Relaxed structures from a DFT study of a P vacancy near the interface of Al2O3 on In-terminated InP(001)

They can include metastable forms and reference structures, such as a clean host or a free molecule. Learned potentials proposed many of the starting structures, and made any amorphous part.

A periodic cell (Al58H2In56O98P47, charge -3), relaxed in r2SCAN:
261
Lattice="11.8136 0 0 0 11.8136 0 0.3338 0.4991 31.6408" pbc="T T T"
In 6.496 5.695 0.021
In 0.506 0.08 0.128
O 7.935 10.808 0.124
In 9.017 3.059 0.203
In 11.503 6.306 0.198
In 2.8 3.32 0.274
In 6.112 0.012 0.46
In 2.952 9.068 1.032
In 8.955 9.194 0.988
P 4.598 4.733 1.561
P 7.446 1.757 1.722
P 10.315 4.648 1.726
P 1.568 1.695 1.807
P 7.349 7.447 1.812
P 1.387 7.379 1.862
P 10.695 10.706 1.918
P 4.582 10.613 2.05
In 9.003 0.267 3.235
In 0.049 3.177 3.229
In 5.981 3.281 3.233
In 3.123 6.039 3.236
In 2.999 0.323 3.404
In 8.879 6.067 3.359
In 0.072 9.024 3.428
In 6.007 8.968 3.417
P 10.379 1.746 4.723
P 1.61 4.613 4.654
P 7.539 10.533 4.72
P 4.566 1.765 4.754
P 4.465 7.554 4.819
P 1.588 10.549 4.808
P 7.499 4.567 4.866
P 10.436 7.467 4.851
In 6.011 0.207 6.2
In 0.081 0.298 6.213
In 2.976 3.147 6.239
In 6.011 6.095 6.287
In 8.965 9.033 6.262
In 3.036 9.097 6.311
In 0.09 5.866 6.404
In 9.138 3.204 6.469
P 7.397 1.707 7.687
P 1.351 1.897 7.732
P 4.429 4.683 7.709
P 1.509 7.65 7.69
P 4.501 10.615 7.716
P 10.376 10.623 7.68
P 7.531 7.537 7.774
In 11.083 3.986 8.486
In 2.901 0.356 9.081
In 11.837 9.131 9.149
In 8.915 0.317 9.187
In 5.936 3.213 9.153
In 2.919 6.152 9.192
In 5.988 9.084 9.16
In 9.136 5.988 9.255
P 10.435 1.939 10.444
P 1.283 4.662 10.454
P 4.402 1.774 10.619
P 4.448 7.641 10.633
P 7.41 10.621 10.641
P 1.466 10.666 10.61
P 7.355 4.733 10.665
P 10.364 7.737 10.716
In 11.76 0.388 12.006
In 8.903 3.224 12.005
In 2.837 3.306 11.95
In 2.917 9.13 12.014
In 5.923 0.321 12.056
In 5.908 6.187 12.142
In 11.864 6.185 12.073
In 8.869 9.176 12.135
P 1.449 1.836 13.542
P 7.42 1.812 13.542
P 4.371 4.682 13.545
P 4.423 10.589 13.459
P 10.356 4.694 13.585
P 7.452 7.635 13.642
P 1.485 7.693 13.609
P 10.322 10.677 13.595
In 2.973 0.302 14.849
In 5.939 9.209 14.942
In 8.869 0.366 15.048
In 5.878 3.223 14.998
In 2.947 6.162 15.021
In 11.72 9.1 15.049
In 11.795 3.245 15.11
In 8.919 6.106 15.126
P 4.596 1.509 16.415
P 4.574 7.613 16.432
P 1.378 10.778 16.355
P 7.246 10.8 16.462
P 7.378 4.598 16.609
P 1.517 4.73 16.582
P 10.368 1.712 16.653
P 10.465 7.492 16.708
In 2.923 9.145 17.413
In 8.78 9.142 17.508
In 3.01 2.969 17.622
In 6.286 6.453 17.936
In 0.282 0.468 18.14
In 8.794 3.038 18.145
In 6.014 0.385 18.399
In 0.4 6.18 18.423
O 1.483 7.942 18.369
O 7.284 8.108 18.601
O 1.496 2.03 18.779
O 7.753 1.415 19.136
O 4.409 3.295 19.151
H 9.525 4.092 19.316
O 2.651 10.145 19.311
O 8.6 10.231 19.365
O 3.364 5.97 19.669
Al 1.301 8.994 19.743
O 4.306 0.657 19.759
O 5.595 10.2 19.843
O 0.67 4.593 19.905
Al 7.111 9.286 19.917
Al 4.583 4.802 19.983
O 6.057 5.806 19.961
O 11.408 9.337 20.013
O 11.512 11.782 20.084
Al 1.09 2.917 20.227
Al 10.079 10.642 20.313
Al 3.96 10.818 20.314
O 11.684 6.936 20.639
Al 4.343 2.212 20.727
Al 7.93 1.403 20.938
O 11.383 2.455 21.011
O 6.217 2.161 21.124
Al 3.053 6.784 21.137
O 2.236 8.306 21.103
O 2.56 2.911 21.227
O 9.498 0.441 21.331
Al 0.403 5.484 21.387
O 7.135 8.213 21.387
Al 6.167 6.695 21.527
Al 10.938 8.33 21.506
O 4.719 3.999 21.58
O 9.54 9.544 21.618
O 8.497 3.041 21.706
Al 11.349 0.774 21.773
O 3.155 10.625 21.994
Al 10.226 3.238 22.138
Al 6.659 3.656 22.121
O 2.073 5.627 22.133
O 4.505 6.886 22.14
O 7.27 11.934 22.126
O 4.237 1.159 22.339
O 10.883 4.872 22.401
O 1.208 0.881 22.545
Al 3.03 4.052 22.583
O 6.879 5.421 22.554
O 9.831 7.377 22.643
Al 2.133 9.232 22.629
Al 8.436 8.554 22.68
O 0.313 9.036 22.691
Al 5.916 1.049 22.794
Al 8.92 11.495 22.996
Al 2.825 12.114 22.992
O 10.818 11.448 23.203
O 10.938 2.293 23.462
O 6.45 2.654 23.57
Al 10.201 6.003 23.652
O 1.576 3.696 23.763
O 2.855 8.079 23.793
O 4.113 4.715 23.873
O 8.504 9.966 23.863
Al 0.988 2.012 23.956
Al 3.785 6.534 23.976
O 7.582 7.684 24.027
Al 11.74 10.207 23.986
O 8.778 1.09 24.145
O 1.755 10.31 24.248
Al 7.169 6 24.253
O 8.883 5.171 24.448
O 2.752 1.199 24.543
O 6.103 0.402 24.568
O 11.678 6.33 24.6
Al 7.274 1.71 24.79
Al 1.14 5.071 24.873
O 5.286 6.829 24.852
Al 10.24 1.615 25.104
Al 2.369 8.949 25.261
Al 8.145 8.934 25.293
O 12.028 1.38 25.411
Al 4.997 4.499 25.386
O 6.733 4.734 25.417
O 2.575 5.926 25.384
O 10.962 9.541 25.415
O 6.33 9.541 25.576
O 9.422 7.562 25.762
Al 8.468 4.105 25.903
Al 11.334 7.737 25.886
O 10.17 3.297 25.984
Al 6.048 11.217 26.045
Al 3.659 1.351 26.065
O 4.588 2.913 26.122
Al 5.382 8.141 26.059
O 7.781 2.47 26.232
O 1.012 4.241 26.45
O 1.214 8.287 26.387
O 3.702 8.716 26.37
O 9.694 0.434 26.481
O 4.531 11.763 26.725
O 8.56 9.701 26.893
Al 10.241 10.494 26.895
Al 0.729 0.94 27.002
O 4.481 5.284 26.998
Al 2.598 5.049 27.148
O 11.079 6.5 27.209
Al 9.314 6.616 27.248
O 6.548 7.421 27.233
O 12.047 11.137 27.245
O 2.369 1.401 27.311
Al 11.385 3.558 27.256
O 8.624 5.024 27.439
O 6.909 12.056 27.392
Al 8.399 1.256 27.593
Al 2.579 8.048 27.761
Al 4.802 3.598 27.893
O 11.506 1.954 28.036
O 1.906 6.388 28.109
Al 5.551 6.291 28.269
Al 7.633 8.84 28.253
O 3.063 3.752 28.354
O 10.793 9.398 28.415
O 4.142 7.497 28.54
Al 5.383 12.106 28.549
O 4.877 2.019 28.607
O 6.148 4.589 28.635
Al 12.069 6.099 28.585
O 6.044 9.653 28.592
O 8.531 2.646 28.733
O 8.826 7.455 28.658
O 11.668 4.392 28.829
Al 0.397 10.332 28.786
Al 7.879 4.226 28.922
O 1.99 9.485 28.856
Al 3.056 1.881 28.954
O 9.22 12.103 29.035
O 3.686 11.895 29.333
Al 10.674 1.194 29.441
Al 5.162 8.517 29.573
Al 9.99 8.384 29.686
O 8.449 9.527 29.739
O 11.458 7.093 29.818
O 6.133 7.068 29.915
O 11.791 11.67 29.911
Al 3.019 10.46 29.986
Al 8.069 11.193 30.023
O 6.462 11.988 30.024
O 1.715 2.103 30.116
Al 0.579 3.463 30.204
O 8.157 4.814 30.601
O 10.907 2.466 30.728
O 4.166 9.328 30.718
H 4.233 3.022 30.807
O 1.308 4.724 31.183
O 10.366 8.452 31.423
O 2.114 10.797 31.434

A periodic cell (Al58H2In56O98P47, charge -2, net moment 1 μB), relaxed in r2SCAN:
261
Lattice="11.8136 0 0 0 11.8136 0 0.3338 0.4991 31.6408" pbc="T T T"
In 6.442 5.71 0.039
In 0.516 0.14 0.105
O 7.906 10.838 0.131
In 9.006 3.087 0.191
In 11.487 6.321 0.198
In 2.793 3.368 0.304
In 6.09 0.048 0.457
In 2.944 9.085 1.027
In 8.942 9.23 0.979
P 7.416 1.81 1.719
P 10.299 4.668 1.735
P 4.55 4.778 1.66
P 1.556 1.747 1.837
P 7.317 7.482 1.795
P 1.364 7.407 1.858
P 10.663 10.805 1.874
P 4.557 10.649 2.046
In 8.967 0.333 3.221
In 0.042 3.231 3.26
In 5.993 3.326 3.276
In 2.993 6.05 3.337
In 8.837 6.094 3.329
In 0.063 9.12 3.336
In 2.996 0.363 3.403
In 5.973 8.993 3.397
P 10.401 1.754 4.747
P 10.338 7.645 4.706
P 7.47 10.622 4.682
P 4.523 1.833 4.774
P 1.392 4.725 4.849
P 4.451 7.561 4.814
P 1.604 10.546 4.785
P 7.572 4.572 4.926
In 0.069 0.233 6.176
In 5.993 0.281 6.199
In 2.943 3.24 6.233
In 8.894 9.131 6.188
In 6.014 6.106 6.255
In 3.019 9.074 6.302
In 11.465 6.101 6.486
In 9.31 3.216 6.564
P 7.474 1.721 7.686
P 1.46 1.757 7.691
P 4.466 4.675 7.71
P 1.466 7.613 7.67
P 7.497 7.609 7.696
P 4.512 10.607 7.69
P 10.387 10.588 7.678
In 11.373 3.204 8.834
In 9.38 6.129 8.846
In 2.998 0.298 9.133
In 6.026 3.235 9.147
In 2.908 6.116 9.139
In 5.957 9.056 9.143
In 8.872 0.202 9.176
In 11.886 9.132 9.162
P 1.299 4.601 10.449
P 7.61 4.785 10.457
P 4.484 1.775 10.606
P 4.46 7.562 10.602
P 1.536 10.623 10.632
P 10.358 1.66 10.658
P 10.415 7.677 10.662
P 7.394 10.54 10.652
In 2.881 3.244 11.953
In 8.904 3.241 12.015
In 6.044 6.115 12.012
In 2.971 9.054 12.026
In 11.846 0.227 12.14
In 5.956 0.287 12.07
In 11.861 6.131 12.072
In 8.893 9.084 12.107
P 7.446 1.791 13.535
P 4.455 4.656 13.465
P 4.454 10.546 13.455
P 1.494 1.797 13.56
P 10.386 4.65 13.597
P 1.51 7.626 13.592
P 7.474 7.569 13.616
P 10.331 10.557 13.623
In 3.016 0.254 14.871
In 5.979 9.163 14.93
In 8.9 0.323 15.037
In 5.889 3.187 14.994
In 3.019 6.112 14.981
In 11.83 3.207 15.132
In 8.936 6.065 15.133
In 11.752 9.011 15.083
P 1.396 10.735 16.346
P 4.621 1.478 16.424
P 4.599 7.582 16.419
P 7.27 10.768 16.446
P 10.391 1.668 16.645
P 7.385 4.564 16.602
P 1.571 4.705 16.558
P 10.475 7.435 16.727
In 2.95 9.111 17.419
In 8.802 9.116 17.514
In 3.027 2.934 17.63
In 6.306 6.427 17.939
In 0.307 0.43 18.149
In 8.804 2.996 18.137
In 6.025 0.346 18.419
In 0.445 6.148 18.419
O 1.486 7.93 18.356
O 7.288 8.097 18.593
O 1.495 2.017 18.775
O 7.754 1.396 19.137
O 4.412 3.293 19.151
H 9.546 4.064 19.286
O 2.655 10.131 19.298
O 8.6 10.226 19.353
O 3.35 5.967 19.665
Al 1.295 8.981 19.734
O 4.298 0.657 19.755
O 5.602 10.213 19.815
O 0.667 4.583 19.899
Al 7.114 9.28 19.908
Al 4.572 4.801 19.986
O 6.047 5.804 19.959
O 11.402 9.332 19.994
O 11.511 11.778 20.087
Al 1.088 2.905 20.227
Al 10.075 10.642 20.312
Al 3.953 10.818 20.31
O 11.692 6.935 20.631
Al 4.342 2.209 20.733
Al 7.924 1.403 20.943
O 11.378 2.454 21.009
O 6.213 2.162 21.123
Al 3.045 6.782 21.137
O 2.233 8.306 21.095
O 2.558 2.91 21.224
O 9.492 0.439 21.328
Al 0.398 5.48 21.384
O 7.126 8.216 21.38
Al 6.161 6.697 21.527
Al 10.933 8.325 21.496
O 4.713 4 21.582
O 9.536 9.536 21.605
O 8.493 3.044 21.699
Al 11.342 0.776 21.778
O 3.148 10.627 21.984
Al 10.22 3.239 22.136
Al 6.653 3.659 22.121
O 2.066 5.624 22.128
O 4.498 6.888 22.135
O 7.264 11.939 22.133
O 4.233 1.155 22.342
O 10.877 4.873 22.396
O 1.202 0.885 22.547
Al 3.024 4.053 22.586
O 6.873 5.425 22.553
O 9.824 7.375 22.636
Al 2.125 9.234 22.62
Al 8.432 8.557 22.676
O 0.306 9.041 22.68
Al 5.91 1.052 22.805
Al 8.913 11.506 23.003
Al 2.816 12.111 22.996
O 10.809 11.452 23.201
O 10.929 2.297 23.462
O 6.446 2.66 23.571
Al 10.194 6.004 23.648
O 1.569 3.702 23.765
O 2.846 8.085 23.787
O 4.105 4.723 23.875
O 8.501 9.972 23.857
Al 0.983 2.017 23.957
Al 3.777 6.541 23.977
O 7.571 7.693 24.023
Al 11.732 10.21 23.979
O 8.771 1.1 24.152
O 1.75 10.319 24.235
Al 7.162 6.008 24.252
O 8.875 5.18 24.448
O 2.745 1.204 24.545
O 6.097 0.414 24.58
O 11.667 6.338 24.599
Al 7.268 1.723 24.798
Al 1.132 5.08 24.871
O 5.276 6.839 24.854
Al 10.232 1.633 25.11
Al 8.135 8.946 25.291
Al 2.361 8.957 25.253
O 12.019 1.399 25.415
Al 4.987 4.515 25.391
O 6.723 4.747 25.421
O 2.565 5.938 25.383
O 10.954 9.552 25.412
O 6.322 9.556 25.581
O 9.406 7.578 25.765
Al 8.458 4.122 25.909
Al 11.322 7.748 25.882
O 10.16 3.315 25.99
Al 3.649 1.366 26.067
O 4.574 2.93 26.132
Al 5.372 8.154 26.058
Al 6.043 11.231 26.059
O 7.773 2.487 26.241
O 1.204 8.301 26.383
O 3.692 8.733 26.365
O 9.687 0.455 26.492
O 1.001 4.259 26.453
O 4.527 11.786 26.741
O 8.551 9.72 26.893
Al 10.233 10.51 26.891
Al 0.717 0.958 27.004
O 4.465 5.302 27.004
Al 2.583 5.069 27.149
O 11.064 6.52 27.211
O 6.533 7.439 27.243
O 12.036 11.153 27.24
O 2.357 1.418 27.314
Al 11.376 3.58 27.26
Al 9.298 6.638 27.253
O 8.609 5.045 27.447
O 6.901 12.075 27.407
Al 8.389 1.279 27.602
Al 2.566 8.071 27.758
Al 4.785 3.62 27.9
O 11.502 1.977 28.043
O 1.893 6.41 28.11
Al 5.531 6.311 28.273
Al 7.626 8.864 28.257
O 3.043 3.771 28.361
O 10.781 9.42 28.421
O 4.127 7.523 28.541
O 4.861 2.047 28.627
O 6.131 4.61 28.64
Al 12.056 6.125 28.584
O 6.04 9.672 28.607
Al 5.366 12.134 28.552
O 8.524 2.674 28.748
O 8.813 7.478 28.665
O 11.664 4.416 28.835
Al 0.385 10.356 28.784
Al 7.86 4.252 28.928
O 1.977 9.507 28.86
Al 3.04 1.902 28.952
O 9.206 12.131 29.05
O 3.667 11.921 29.341
Al 10.661 1.22 29.443
Al 5.147 8.538 29.576
Al 9.979 8.407 29.692
O 11.438 7.109 29.824
O 8.442 9.551 29.75
O 6.1 7.078 29.932
O 11.791 11.702 29.904
Al 3 10.485 29.99
Al 8.048 11.217 30.024
O 6.441 12.015 30.03
O 1.718 2.135 30.142
Al 0.576 3.496 30.21
O 8.119 4.838 30.618
O 10.905 2.493 30.734
O 4.15 9.353 30.721
H 4.248 3.11 30.837
O 1.295 4.755 31.204
O 10.362 8.479 31.433
O 2.102 10.828 31.447

A periodic cell (Al58H2In56O98P47, charge -2, net moment 1 μB), relaxed in r2SCAN:
261
Lattice="11.8136 0 0 0 11.8136 0 0.3338 0.4991 31.6408" pbc="T T T"
In 6.477 5.747 0.015
In 0.484 0.129 0.131
O 7.937 10.877 0.111
In 9.003 3.098 0.196
In 11.47 6.363 0.209
In 2.753 3.334 0.262
In 6.105 0.062 0.454
In 2.932 9.108 1.033
In 8.972 9.299 0.997
P 4.522 4.799 1.516
P 7.437 1.805 1.731
P 10.294 4.688 1.734
P 1.514 1.741 1.847
P 7.353 7.528 1.776
P 1.34 7.443 1.872
P 4.558 10.668 2.039
P 10.664 10.831 2.006
In 5.883 3.311 3.133
In 3.061 6.086 3.225
In 11.817 3.226 3.272
In 8.857 6.138 3.326
In 2.963 0.35 3.404
In 8.996 0.427 3.356
In 5.996 9.025 3.38
In 11.839 9.067 3.452
P 4.575 1.772 4.729
P 1.598 4.629 4.691
P 7.33 4.678 4.719
P 7.54 10.573 4.711
P 4.394 7.642 4.76
P 1.53 10.613 4.832
P 10.302 1.987 4.942
P 10.437 7.452 4.873
In 6.035 0.237 6.189
In 11.822 0.342 6.233
In 3.038 3.173 6.205
In 5.914 6.179 6.203
In 8.96 9.048 6.22
In 2.983 9.128 6.297
In 8.858 3.616 6.535
In 11.856 5.755 6.483
P 7.45 1.735 7.684
P 1.508 1.792 7.709
P 4.483 4.669 7.701
P 1.526 7.58 7.671
P 7.466 7.575 7.682
P 4.526 10.603 7.688
P 10.399 10.58 7.682
In 8.934 5.663 8.776
In 11.813 3.65 8.853
In 2.962 0.238 9.134
In 11.825 9.013 9.132
In 6.018 9.1 9.143
In 8.964 0.299 9.153
In 5.93 3.144 9.169
In 3.036 6.18 9.168
P 10.305 7.4 10.442
P 10.507 1.862 10.482
P 4.453 1.674 10.643
P 7.417 4.642 10.617
P 1.567 4.709 10.641
P 4.537 7.631 10.637
P 1.473 10.549 10.594
P 7.498 10.576 10.614
In 11.826 0.279 12.032
In 8.962 3.184 12.012
In 8.948 8.968 11.975
In 2.959 9.065 12.026
In 6.007 0.237 12.071
In 2.992 3.195 12.071
In 6 6.135 12.11
In 11.844 6.145 12.062
P 7.486 1.753 13.532
P 4.469 10.53 13.455
P 10.351 10.516 13.503
P 1.491 1.757 13.557
P 4.495 4.64 13.572
P 10.402 4.635 13.592
P 1.503 7.629 13.587
P 7.518 7.575 13.611
In 3.027 0.234 14.873
In 5.999 9.147 14.927
In 8.925 0.24 14.988
In 5.965 3.159 15.036
In 2.987 6.1 15.003
In 11.836 3.178 15.126
In 8.963 6.057 15.132
In 11.76 9.04 15.054
P 4.633 1.464 16.429
P 4.606 7.565 16.412
P 1.41 10.724 16.354
P 7.282 10.752 16.44
P 10.398 1.609 16.611
P 7.437 4.558 16.627
P 1.552 4.685 16.571
P 10.495 7.448 16.711
In 2.961 9.093 17.424
In 8.81 9.105 17.514
In 3.034 2.925 17.629
In 6.315 6.416 17.94
In 8.843 2.952 18.126
In 0.317 0.421 18.151
In 6.028 0.337 18.421
In 0.434 6.147 18.423
O 1.492 7.92 18.363
O 7.293 8.089 18.593
O 1.497 2.014 18.776
O 7.758 1.384 19.137
O 4.411 3.293 19.152
H 9.629 3.993 19.269
O 2.661 10.124 19.299
O 8.604 10.22 19.35
O 3.351 5.969 19.668
Al 1.297 8.978 19.735
O 4.297 0.656 19.758
O 5.607 10.215 19.809
O 0.67 4.583 19.904
Al 7.118 9.276 19.905
Al 4.57 4.801 19.988
O 6.047 5.802 19.961
O 11.405 9.331 19.996
O 11.512 11.777 20.088
Al 1.089 2.905 20.227
Al 10.076 10.641 20.312
Al 3.954 10.818 20.312
O 11.688 6.933 20.634
Al 4.342 2.209 20.733
Al 7.925 1.403 20.943
O 11.381 2.453 21.01
O 6.214 2.162 21.12
Al 3.045 6.783 21.139
O 2.229 8.306 21.101
O 2.557 2.91 21.227
O 9.493 0.438 21.329
Al 0.399 5.479 21.387
O 7.125 8.216 21.379
Al 6.159 6.698 21.527
Al 10.933 8.325 21.5
O 4.712 4 21.583
O 9.536 9.536 21.606
O 8.494 3.046 21.695
Al 11.342 0.777 21.782
O 3.148 10.627 21.986
Al 10.221 3.239 22.134
Al 6.652 3.66 22.118
O 2.066 5.626 22.132
O 4.497 6.892 22.137
O 7.263 11.939 22.131
O 4.233 1.157 22.344
O 10.877 4.873 22.399
O 1.202 0.884 22.55
Al 3.023 4.053 22.588
O 6.872 5.426 22.552
O 9.823 7.376 22.639
Al 2.122 9.236 22.624
Al 8.431 8.557 22.677
O 0.303 9.042 22.686
Al 5.91 1.053 22.804
Al 8.911 11.507 23.003
Al 2.817 12.113 22.999
O 10.806 11.453 23.206
O 10.93 2.294 23.459
O 6.446 2.662 23.567
Al 10.194 6.004 23.65
O 1.566 3.704 23.769
O 2.842 8.087 23.792
O 4.101 4.727 23.876
O 8.498 9.972 23.856
Al 0.984 2.017 23.961
Al 3.77 6.543 23.977
O 7.565 7.695 24.022
Al 11.729 10.212 23.984
O 8.768 1.105 24.148
O 1.746 10.32 24.239
Al 7.163 6.008 24.25
O 8.871 5.181 24.447
O 2.743 1.21 24.547
O 6.095 0.417 24.577
O 11.664 6.338 24.606
Al 7.266 1.726 24.796
Al 1.13 5.08 24.879
O 5.266 6.838 24.859
Al 10.23 1.632 25.106
Al 8.127 8.948 25.29
Al 2.356 8.959 25.258
O 12.017 1.401 25.419
Al 4.979 4.533 25.398
O 6.719 4.753 25.423
O 2.562 5.939 25.392
O 10.95 9.557 25.419
O 6.313 9.559 25.574
O 9.4 7.581 25.766
Al 8.454 4.126 25.908
Al 11.316 7.752 25.887
O 10.155 3.315 25.986
Al 3.644 1.377 26.072
O 4.565 2.944 26.134
Al 5.363 8.159 26.056
Al 6.035 11.234 26.055
O 7.767 2.491 26.239
O 1.198 8.303 26.387
O 3.684 8.736 26.373
O 9.68 0.457 26.483
O 0.998 4.259 26.461
O 4.519 11.791 26.736
O 8.539 9.723 26.892
Al 10.223 10.516 26.895
Al 0.713 0.963 27.011
O 4.459 5.311 27.015
Al 2.575 5.074 27.164
O 11.057 6.53 27.219
O 6.521 7.45 27.243
O 2.352 1.429 27.319
Al 11.367 3.58 27.258
Al 9.291 6.645 27.257
O 12.026 11.162 27.259
O 8.606 5.048 27.445
O 6.894 12.078 27.402
Al 8.382 1.282 27.594
Al 2.553 8.074 27.765
Al 4.782 3.624 27.905
O 11.492 1.979 28.048
O 1.875 6.414 28.125
Al 5.524 6.32 28.277
Al 7.605 8.867 28.253
O 3.044 3.78 28.38
O 10.767 9.425 28.423
Al 5.36 12.129 28.549
O 4.858 2.045 28.62
O 6.127 4.618 28.649
Al 12.037 6.127 28.599
O 4.113 7.526 28.551
O 6.017 9.69 28.593
O 8.518 2.674 28.747
O 8.799 7.486 28.667
O 11.641 4.417 28.832
Al 0.366 10.361 28.801
Al 7.859 4.255 28.925
O 1.959 9.51 28.871
Al 3.038 1.904 28.962
O 9.2 12.127 29.03
O 3.659 11.923 29.339
Al 10.644 1.223 29.445
Al 5.133 8.554 29.573
Al 9.959 8.425 29.696
O 8.415 9.554 29.748
O 11.391 7.097 29.838
O 6.109 7.108 29.918
O 11.759 11.7 29.931
Al 2.987 10.492 29.992
Al 8.044 11.224 30.014
O 6.436 12.016 30.03
O 1.698 2.131 30.138
Al 0.553 3.489 30.2
O 8.132 4.85 30.61
O 10.886 2.493 30.737
O 4.137 9.361 30.725
H 4.222 2.957 30.888
O 1.278 4.748 31.186
O 10.392 8.561 31.427
O 2.087 10.839 31.448
